DFT-r2SCAN run on Cu (space group Fm3̄m, No. 225), Ru substituting for Cu at an extrinsic stacking fault (ESF) on (111) (remark: this method missed its lab check) finished: Δγ per 1% of sites (dilute random solution estimate) = 3.3 mJ/m²
DFT-r2SCAN run on Ir (space group Fm3̄m, No. 225), Ir-site Cu at the (111) ISF (remark: this method missed its lab check) finished: Δγ per 1% of sites (dilute random solution estimate) = -16.8 mJ/m²